| formula | space group | case | functional | remark | result |
|---|---|---|---|---|---|
| otherwise clean Si(001)-2×1 with one C atom at the nearest like top-layer site not bonded to the site | - | reaction SiH2* → SiH* + H* (decomposition of an adsorbed fragment; the group's H moves to a surface Si atom that is bonded to its site) bridging neighbouring atoms of two dimers in one row (Si and Si), 2.36 nm² cell | HSE06-D3(BJ)//r2SCAN+rVV10 | r2SCAN+rVV10 missed its lab check on barriers; a state with two lone dangling bonds may have a lower, spin-polarized form | activation energy 0.99 eV; reverse barrier 0.89 eV |
| amorphous InGaZnO4 with 6.9 OH groups/nm² | - | surface Ga atom (bonded to 3 O, and to O of the adsorbate; 1.1 Å below the adsorbate-free surface's top heavy atom) beside the adsorbed product of the step O-GaEt2* + H2O → O-GaEt(OH)* + C2H6 (earlier: GaEt3 binds at O-H and loses Et as C2H6), coverage 0.86 per nm² | r2SCAN+rVV10 | one small patch, and a learned potential made the glass; the surface is metastable, as it has a lower form; the product may have lower forms | Ga-O bond length (min) 1.82 Å; maximum Ga–O bond length 1.87 Å; length of the Ga-O bond to the adsorbed species 1.91 Å |
| Sc-doped wurtzite GaN with Sc on 16.7% of cation sites | - | (0001) film at +3% biaxial strain, one quasi-random Ga40Sc8N48 cell | r2SCAN meta-GGA | the same calculation in r2SCAN+rVV10 missed its lab check | ordinary component of the high-frequency dielectric tensor, E ⊥ c 5.80; high-frequency relative permittivity ε∞ along c 5.83 |
| an O vacancy with added NH near the interface of amorphous SiO2 on amorphous InGaZnO4 | - | 1.2 Å into the amorphous InGaZnO4 from interface 2 | HSE06 hybrid DFT | one site in one model; not checked against measurements | NH-radical binding energy (bound if >0), q = +1 before and after binding 3.15 eV; NH-radical binding energy (bound if >0), q = 0 before and after binding 4.62 eV; E_bind relative to a free NH radical (Fermi energy at the CBM of amorphous InGaZnO4, positive for exothermic binding) 4.62 eV |
| substitutional Sb impurity at a lattice site 4.2 Å beneath the (0001) surface of Ru | - | - | r2SCAN+rVV10 on rescaled rev-vdW-DF2 geometries | the same calculation in rev-vdW-DF2 missed its lab check on pure metals | formation energy of substitutional Sb at the Ru site relative to SbH3(g) − 3/2 H2(g) and Ru(s) -0.46 eV |
| Al(CH3)Cl2(ads) → AlCl2(ads) + CH3(ads) on Al3Ta(110) with Al termination | - | - | r2SCAN+rVV10//rev-vdW-DF2 | this method puts whole depositions too far uphill | surface reaction energy ΔE, each adsorbate in its own cell 0.75 eV |
| P42/nmc tetragonal ZrO2, Ca on 3.12% of cation sites, compensating O vacancies on 1.56% of O sites | - | clamped to the polar phase's (111) plane at 0% biaxial strain, in its own lowest orientation, one quasi-random Zr31CaO63 cell | r2SCAN+rVV10 | - | effective coordination number of calcium 6.7; average bond length of Ca 2.322 Å; effective coordination number of zirconium 6.6; average bond length of Zr 2.154 Å; effective coordination number of oxygen 3.3; average bond length of O 2.158 Å |
| H scission step AlH2(N(CH3)2)* → AlH(N(CH3)2)* + H* on the Al/Ir termination of IrAl(110) | - | - | optB88-vdW//rev-vdW-DF2 | the same calculation in rev-vdW-DF2 missed its lab check | energy of the activated complex relative to the reactant in the gas phase -3.32 eV |
| porous carbon-doped oxide (SiCOH) with a methyl-to-silicon ratio of 2:3 (Si27C18O45H54 supercell) | - | one CO molecule, at one cell's lowest site, centred 2.96 Å from the nearest atom of the undisturbed glass, closest contact O to H 2.93 Å | r2SCAN on r2SCAN+rVV10 geometries | not checked against measurements; the glass is a bond-switching model | E(host + dissolved gas) − E(host) − E(free gas) -0.06 eV |
| gas-phase oxidative addition Ir(acac)(cod) + H2O → IrH(acac)(cod)(OH) | - | acac: acetylacetonate, cod: 1,5-cyclooctadiene | transition-state theory with Eckart tunneling on ωB97M-V//ωB97X-D3(BJ) | this method missed its lab check on rates; may be far slower at low pressure | log₁₀[k∞(100 °C)/(cm³ molec⁻¹ s⁻¹)] -33.0; log₁₀[k∞(200 °C)/(cm³ molec⁻¹ s⁻¹)] -29.0; log₁₀[k∞(300 °C)/(cm³ molec⁻¹ s⁻¹)] -26.3; log₁₀[k∞(400 °C)/(cm³ molec⁻¹ s⁻¹)] -24.3 |
| a-In–Ga–Zn–O with cation ratio In:Ga:Zn = 1:3:2 | - | O atom (bonded to 1 Ga and 3 Zn; to 1 Ga and 2 Zn without the defect; 3.81 Å from the defect) at an O vacancy holding one H (charge +1; as H on metal; the missing O was bonded to 1 Ga and 3 Zn; nearest metals Ga at 1.7 Å, Zn at 2.1 Å, Zn at 2.1 Å, Zn at 2.3 Å and Ga at 3.0 Å) | LAK on r2SCAN geometries | such values missed their lab check; a learned potential made the glass | ¹⁷O QCC (C_Q) -3.50 MHz |
| the gas-phase ion-pair formation e⁻ + AsH(tBu) → As(tBu)⁺ (rearranged) + H⁻ + e⁻ | - | - | CCSD(T)//ωB97X-D3(BJ) | not checked against measurements | thermodynamic energy threshold E_thr at 0 K 10.10 eV |
| O-vacancy defect near the interface of an amorphous Al2O3 film on amorphous InGaZn4O7 | - | 2.2 Å into the amorphous InGaZn4O7 from interface 1, at a site bonded to 4 Zn, Fermi level at the VBM of amorphous InGaZn4O7, against O2 molecules | HISS | one site in one model; a lower structure may be missing; not checked against measurements | defect formation energy in charge state +2 -0.67 eV |
| the aqueous cleavage of the Ga-P bond of GaCl2(H2O)-PH2 (a cluster model of GaP) by HBr | - | 3 further explicit waters, etchant at 1 mol/L, its parts already together, a path on which the metal first binds the new group | ωB97M-V/SMD//B3LYP-D4 | this method missed its lab check; the metal has fewer neighbors than in many solids, so may react far more easily than its film; the metal may hold too few waters; ωB97M-V's barriers on metals are below measured ones | ΔG‡ component at 25 °C from the electronic energy in vacuum -93.5 kJ/mol; implicit-solvent correction to the activation free energy at 25 °C 90.5 kJ/mol; vibrational zero-point term in the activation Gibbs energy at T = 25 °C -6.4 kJ/mol; thermal enthalpy contribution to ΔG‡ at 25 °C 1.7 kJ/mol; −TΔ‡S (25 °C) 50.7 kJ/mol |
| alpha-gallium oxide | R-3c | Cr_Ga defect, with the pure elements as reservoirs | HSE06 hybrid DFT | a hybrid suits this metal reservoir poorly; not checked against measurements | E_form (EF at midgap) -1.05 eV; q minimizing the formation energy E_f(q) at EF = Eg/2 above the VBM 0.00 e; formation energy (charge +3, Fermi level at VBM) -3.56 eV; formation energy (charge +2, Fermi level at VBM) -3.22 eV; formation energy (charge +1, Fermi level at VBM) -2.50 eV; formation energy (charge 0, Fermi level at VBM) -1.05 eV |
| the gas-phase reaction MoO2Br2 + SiH3NHSiH3 → MoO(N(SiH3)2)(OH)Br2 | - | second reactant: a molecular model of an imide bridge; surface modeled: silicon nitride | ωB97M-V//ωB97X-D3(BJ) | not checked against measurements | ΔH of reaction at 298 K 9.4 kJ/mol; ΔG_rxn (100 °C, 1 bar) 77.2 kJ/mol; ΔG_rxn (200 °C, 1 bar) 95.5 kJ/mol; ΔG_rxn (300 °C, 1 bar) 113.4 kJ/mol; ΔG_rxn (400 °C, 1 bar) 131.1 kJ/mol |
| amorphous In-Ga-Zn oxide (In:Ga:Zn = 5:1:3) | - | 96 O atoms, defect-free, quenched sample 4 | r2SCAN meta-GGA | such values missed their lab check; a learned potential made the glass | site-averaged absolute value of C_Q for ¹⁷O (all O sites) 3.09 MHz; mean absolute ¹⁷O quadrupolar coupling constant C_Q over the 28 sites coordinated by 3 metal atoms 4.85 MHz; mean absolute ¹⁷O quadrupolar coupling constant C_Q over the 68 sites coordinated by 4 metal atoms 2.36 MHz |
| vapor-phase elimination of atomic O from SiOI to give SiI | - | - | ωB97M-V//ωB97X-D3(BJ) | not checked against measurements | 0 K bond dissociation energy 5.62 eV |
| 2×1-reconstructed (100) face of silicon with each row consisting of identically oriented OH–Si–Si–H dimers | - | cell's unreacted O-H bonds (1, held in place) around the step O-H* + HfCl4 → O-HfCl3* + HCl, 1.2 nm² cell | PBEsol Born charges | not checked against measurements; the product may have lower forms; rough, from few k-points | total infrared stretching intensity after the reaction step, polarised perpendicular to the surface 8 km/mol |
| gas-phase ion-pair formation e⁻ + C6HF5 → C6HF4⁺ (SMILES Fc1[c]cc(F)c(F)c1F) + F⁻ + e⁻ | - | parent molecule: pentafluorobenzene | ωB97M-V//ωB97X-D3(BJ) | not checked against measurements | thermodynamic energy threshold E_thr at 0 K 11.49 eV |
| TiBr4 on the bare rhodium (111) surface | - | coverage 1.01 per nm², intact | r2SCAN+rVV10 | partly dissociated, with a bond stretched by over 18% | net Bader charge of the adsorbate -0.21 e; ΔΦ -0.48 eV |
| clean (001) surface of germanium with 2×1 periodicity | - | reaction GeH2(g) → GeH2* (addition to dangling bonds; the Ge atom bridges the two sites) at the two atoms of one dimer (bare Ge and bare Ge), 2.56 nm² cell | rev-vdW-DF2//r2SCAN+rVV10 | not checked against measurements | reaction energy relative to the separated reactants -2.04 eV |
| H at the asymmetric Σ75 52.2° GB with planes (3 -4 0)/(2 -11 10) in face-centred cubic Cu | - | lowest arrangement found, 8.34 solute atoms per nm² | r2SCAN meta-GGA | not checked against measurements; a lower structure may exist | mean solute segregation energy relative to the most stable bulk Cu site (negative for binding) -0.28 eV |
| Ruddlesden-Popper Ba3Hf2O7 | - | (001) film at 0% biaxial strain, space group I4/mmm, the ideal Ruddlesden-Popper cell's axes a ≤ b | PBEsol on r2SCAN+rVV10 geometries | not checked against measurements | mean Ba Born charge Z* parallel to a 2.64 e; average Ba Born charge Z* parallel to b 2.64 e; mean cc component of the Born effective charge tensor of Ba 2.90 e; mean Hf Born charge Z* parallel to a 5.76 e; average Hf Born charge Z* parallel to b 5.76 e; mean cc component of the Born effective charge tensor of Hf 5.38 e |
| reaction Mo((CH3)3CN)(N(CH3)2)* → Mo((CH3)3CN)* + N(CH3)2* on Si-terminated tetragonal MoSi2(112) | - | - | harmonic transition-state theory on r2SCAN+rVV10//rev-vdW-DF2 | the same calculation in rev-vdW-DF2 missed its lab check on barriers; only an estimate, as no saddle converged | log10 of the forward rate coefficient in s⁻¹ at 200 °C 3.1; log10 of the forward rate coefficient in s⁻¹ at 300 °C 4.8; log10 of the forward rate coefficient in s⁻¹ at 400 °C 6.0; log10 kb (s⁻¹ per site, unit coverages) at 300 °C 4.8 |
| a-In–Ga–Zn–O with cation ratio In:Ga:Zn = 2:3:1 | - | O atom (bonded to 3 Ga; 3.57 Å from the defect) at an O vacancy holding one H (charge -1; as H on metal; the missing O was bonded to 2 In and 1 Ga; nearest metals Ga at 1.8 Å, In at 2.2 Å, In at 2.2 Å, Ga at 3.4 Å and In at 3.5 Å) | HSE06 on r2SCAN geometries | such values missed their lab check; a learned potential made the glass; it may ionize in a larger cell; metals trap two of the electrons, and in HSE06 such forms are almost never as stable as charge +1; includes a lasting rearrangement of the glass | ¹⁷O QCC (C_Q) 5.73 MHz |
| the gas-phase dissociation RhBr2 → RhBr + Br | - | - | r2SCAN-D4//ωB97X-D3(BJ) | not checked against measurements | 0 K bond dissociation energy 2.95 eV |
| layered hexagonal (held flat) GaN with B on 4.17% of the cation sites | - | clamped to the wurtzite phase's (0001) plane at +3% biaxial strain, one quasi-random Ga46B2N48 cell | HSE06 on r2SCAN+rVV10 geometries | this method missed its lab check | calculated energy band gap (counting any defect levels) 3.0 eV |
| Ta(NH2)Cl5 adsorbate on an ε-TaN(10-11) slab with N termination | - | - | RPBE//rev-vdW-DF2 | the same calculation in rev-vdW-DF2 missed its lab check; some starts fell apart, so it may be short-lived | E_f (vs. Ta(s), HCl(g), NH3(g), H2(g)) -5.34 eV |
| 4-layer-thick MoSe2 nanosheet with AbA-CaC-BcB-CbC stacking order | - | sites lettered from the bottom, anions in capitals | rev-vdW-DF2 with spin-orbit coupling | not checked against measurements | E_VBM(Γ) − E_vac (top side) -5.178 eV; VBM weight on layer 1 from the bottom 21 %; VBM weight on layer 2 from the bottom 52 %; VBM weight on layer 3 from the bottom 24 %; VBM weight on layer 4 from the bottom 3 %; energy of the conduction band bottom at 0.56 of the Γ-to-K line with the top-side vacuum level set to zero -4.278 eV |
| gas-phase dissociative ionization e⁻ + Hf(NMe2)3(NEtMe) → Hf(NMe2)2(NEtMe) + NMe2⁺ + 2 e⁻ | - | - | PBE0-D3(BJ)//ωB97X-D3(BJ) | not checked against measurements; a ground state's spin is unsure; the ion is taken intact, though it has a lower isomer | thermodynamic energy threshold E_thr at 0 K 12.66 eV |
| Cl dopant at the O site of amorphous Ga-Zn-O with cation ratio Ga:Zn = 1:2 | - | at an O site originally bonded to Ga at 1.85 Å, Zn at 1.97 Å, Zn at 2.02 Å, Zn at 2.12 Å, Fermi level at the conduction band minimum, against ½Cl2 and ½O2 | HSE06 hybrid DFT | a learned potential made the glass; not checked against measurements; one site in one model | formation energy in charge state +1 2.03 eV |